Calculated properties

At the r²SCAN+rVV10 level, C12H6N2S4 in P21/c shows a ΔE(VB1–VB2) of 0.13 eV.